Computed values

At the r²SCAN level, P on N's site next to P on N's site in wurtzite GaN (P63mc) (charge 0, Cs symmetry, local vibrational mode: the 3rd highest of 4, in a phonon gap) shows a fractional contribution of the defect's phosphorus atom to the kinetic energy of the mode of 0.72, a mode KE fraction on one Ga (2.20 Å from defect P) of 0.13, a mode KE fraction on one Ga (2.21 Å from defect P) of 0.07, a kinetic energy fraction of the mode localized on a P atom near the defect of 0.02 and a polar angle θ of the displacement relative to c (defect P) of 46 °.